Simulation summary

| Crystal | Case | Method | Remark | Contact hyperfine parameter for O-17 [MHz] | ¹⁷O hyperfine principal value (smallest in magnitude) [MHz] | ¹⁷O hyperfine coupling A_yy (intermediate-magnitude principal value) [MHz] | Largest-magnitude ¹⁷O A-tensor principal component [MHz] |
|---|---|---|---|---|---|---|---|
| amorphous InGaZnO4 of low density (5.53 g/cm³) | O atom (neighbours Ga at 1.86 Å (which has 4 O), In at 2.07 Å (4 O), In at 2.23 Å (6 O); 2.83 Å from the defect) at an O vacancy (charge +1; the missing O was bonded to 1 In, 1 Ga and 2 Zn; nearest metals Ga at 1.8 Å, Zn at 2.0 Å, In at 2.3 Å, Zn at 2.6 Å and Ga at 3.5 Å) | HSE06 on r²SCAN geometries | not checked against measurements; a learned potential made the glass; this form is never the stable one in HSE06 | -65.8 | -53.7 | -54.3 | -89.5 |